Calculated properties

- tetragonal Al1 Ta4 W5 in P4/mmm, (001) in-plane biaxial strain of +0.5%: r2SCAN strain component in the direction normal to (001) -0.440 %
- tetragonal silicon(IV) sulfide, (001) in-plane biaxial strain of -0.8%: r2SCAN strain component in the direction normal to (001) 0.829 %
- tetragonal F4 Rb2 V1 in I4/mmm, (001) in-plane biaxial strain of -1%: HSE06 strain component in the direction normal to (001) 0.590 %
- tetragonal Al1 As2 B1 in P$\bar{4}$m2, (001) in-plane biaxial strain of +0.5%: r2SCAN strain component in the direction normal to (001) -0.311 %